We ran DFT (r2SCAN) on the strontium platinum copper germanide Sr2Pt4CuGe3 (P-4m2) and found that its interband imaginary permittivity ε″ at 3 eV is 9.2 and its interband imaginary permittivity ε″ at 5 eV is 5.5.
We ran r²SCAN+rVV10 on rocksalt InTe and found that its interband imaginary permittivity ε″ at 0.5 eV is 0.00, its interband imaginary permittivity ε″ at 0.75 eV is 0.00, its interband imaginary permittivity ε″ at 1 eV is 0.00, its interband imaginary permittivity ε″ at 1.25 eV is 0.00, its interband imaginary permittivity ε″ at 1.5 eV is 0.01 and its interband imaginary permittivity ε″ at 2 eV is 3.6.
When the Ba-Pd-Al compound BaPd2Al (R-3m) is calculated with DFT (r2SCAN), the interband imaginary permittivity ε″ at 3 eV is 7.3 and the interband imaginary permittivity ε″ at 5 eV is 3.6.
We ran DFT (r2SCAN) on the barium copper germanide BaCuGe (P213) and found that its interband imaginary permittivity ε″ at 3 eV is 11 and its interband imaginary permittivity ε″ at 5 eV is 6.0.
We ran DFT (r2SCAN) on the platinum indium arsenide Pt7InAs2 (I4/mmm) and found that its interband imaginary permittivity ε″ at 3 eV is 13 and its interband imaginary permittivity ε″ at 5 eV is 8.0.
We ran DFT (r2SCAN) on Mg4Rh2AgAu (R-3m) and found that its interband imaginary permittivity ε″ at 0.5 eV is 81, its interband imaginary permittivity ε″ at 0.75 eV is 21, its interband imaginary permittivity ε″ at 1 eV is 14, its interband imaginary permittivity ε″ at 1.25 eV is 14, its interband imaginary permittivity ε″ at 1.5 eV is 13 and its interband imaginary permittivity ε″ at 2 eV is 9.7.
We ran DFT (r2SCAN) on the Zr-Pd-In compound Zr3Pd12In (P4/mmm) and found that its interband imaginary permittivity ε″ at 0.5 eV is 20, its interband imaginary permittivity ε″ at 0.75 eV is 16, its interband imaginary permittivity ε″ at 1 eV is 16, its interband imaginary permittivity ε″ at 1.25 eV is 22, its interband imaginary permittivity ε″ at 1.5 eV is 28 and its interband imaginary permittivity ε″ at 2 eV is 44.
We ran r²SCAN+rVV10 on the hafnium niobium telluride Hf2NbTe2 (I4/mmm) and found that its interband imaginary permittivity ε″ at 3 eV is 12 and its interband imaginary permittivity ε″ at 5 eV is 10.